Simulation summary

crystal; space group; case; functional; remark; result; measured
CuSn2ZnO4; P4mm; at 1 GPa; PBE+D3; -; near-Fermi-level density of states (DOS, window half-width ≈ 0.2 eV) 0.221 states/eV per atom; -
CoMnSc; Amm2; +2% biaxial strain in the (100) plane; PBE; doubtful; V/N 14.2 Å³ per atom; -
GaIn2SeTe2; Immm; +3% uniaxial strain along [010], other dimensions held; PBEsol; -; "near-Fermi-level density of states (DOS, window half-width ≈ 0.2 eV) 0.358 states/eV per atom; strain energy per atom 5.849 meV/atom; uniaxial stress (tension positive) 2.185 GPa"; -
zinc blende gallium monophosphide; F-43m; -; GLLB-SC; -; electron band mass 0.32 m_e; electron mass 0.35 m_e (298 K)
molybdenum monophosphide; P-6m2; -; PBE; -; lowest zone-centre optic mode frequency (negative when imaginary) 392.7 cm-1; -
HfTiO4; I-4m2; -; LDA; -; calculated energy band gap 2.23 eV; HfTiO4 (orthorhombic, Pbcn): optical gap 3.42 eV (nanostructure, nanocrystalline sputtered film, allowed indirect transition, optical transmission)
Ag2BaO2; P-3m1; -; PBE; without LO-TO splitting; highest phonon wavenumber at q = 0 (without LO–TO splitting) 331 cm-1; -
ReS8W3; P-6m2; -; PBE+D3(BJ); -; near-Fermi-level density of states (DOS, window half-width ≈ 0.4 eV) 0.249 states/eV per atom; -
MoNbS4; P-3m1; -; r²SCAN+D3(BJ); -; V/N 18.6 Å³ per atom; -
CoCu; R-3m; -; PBEsol; -; V/N 10.9 Å³ per atom; -
N2TiW; P-6m2; +2% biaxial strain in the (0001) plane; rev-vdW-DF2; doubtful: the average over energy may be far from the value at the Fermi level itself, and can even change the other way; near-Fermi-level density of states (DOS, window half-width ≈ 0.2 eV) 0.493 states/eV per atom; -
BaGa5; P6/mmm; -; MACE-MPA-0 (machine-learned potential); -; lowest zone-centre optic mode frequency (negative when imaginary) 38.13 cm-1; -